Computed values

- covellite CuS (P6₃/mmc, hexagonal), DFT-r2SCAN optimised crystal structure: HSE06 + Boltzmann transport with a constant mean free path (remark: the same calculation in r2SCAN missed its lab check; so anisotropic that a polycrystal's value can lie far from the mean) ordinary RH (B ∥ a, B → 0, 295 K) 3.92 ×10⁻¹⁰ m³/C, low-field ordinary Hall coeff. (295 K, B ∥ c, n-type negative) 6.55 ×10⁻¹⁰ m³/C, orientationally averaged weak-field ordinary Hall coefficient at 295 K 4.79 ×10⁻¹⁰ m³/C
- SrAu₂Sn₂ intermetallic (P4/nmm, tetragonal), DFT-r2SCAN optimised crystal structure: PBEsol + Boltzmann transport with a constant relaxation time (remark: the same calculation in r2SCAN missed its lab check on Hall coefficients for a constant mean free path) ordinary RH (B ∥ a, B → 0, 295 K) 5.90 ×10⁻¹⁰ m³/C, low-field ordinary Hall coeff. (295 K, B ∥ c, n-type negative) -1.55 ×10⁻¹⁰ m³/C, orientationally averaged weak-field ordinary Hall coefficient at 295 K 3.42 ×10⁻¹⁰ m³/C